DFT results

Compound; Space group; Case; Functional; Remark; Result; experiment
Ag2 Hg1 Se2 Si1 Te2; Cm; Cm order with 58% unlike pairs; PET-MAD-S 1.6 (machine-learned potential); -; "transverse sound velocity v_t of the polycrystalline aggregate 1.475 km s⁻¹; θ_D^el 161.6 K"; -
ordered GeSe0.25S0.75; Cm; -; rev-vdW-DF2; doubtful: the gap is so narrow that the bands may be crossed or inverted; computed band gap 0.1 eV; -
yttrium orthoaluminate; Pnma; -0.5% biaxial strain in the (001) plane; HSE06+BSE; -; index of refraction n at a wavelength of 589 nm accounting for electron-hole attraction 2.030; unstrained YAlO3 (Pnma): refractive index = 1.96
In3 Lu1 O8 Sr2; R-3m; -; GGA-PBEsol; -; effective mass of electrons 0.30 m_e; -